Calculated properties

PW6B95-D3(BJ)//ωB97X-D3(BJ) gives the gas-phase reaction Si(OCH3)3(CH2CH2CH3) + HOSiH2OSiH2OH → Si(OCH3)2(CH2CH2CH3)(OSiH2OSiH2OH) + CH3OH (second reactant: a molecular model of a pair of neighbouring silanols; surface modeled: silica) (remark: not checked against measurements; a proton relay through the neighboring OH wasn't searched, and can be far lower) an activation enthalpy at 298 K (from separated reactants, singlet path) of 54.8 kJ/mol.